Calculated properties

| compound | space group | case | method | remark | net spin magnetisation per cell [μB] | largest atomic spin magnetic moment [μB] |
|---|---|---|---|---|---|---|
| ordered Sc0.5In0.5N | No. 166 | neutral In-site vacancy, 28 atoms/cell | DFT (PBE) | doubtful | 0.274 | 0.034 |
| cubic AlP | - | neutral Al-site vacancy, 32 atoms/cell | DFT (PBE) | doubtful: the moment doesn't fit the electron count, so bands are partly filled on this k-mesh | 1.889 | 0.346 |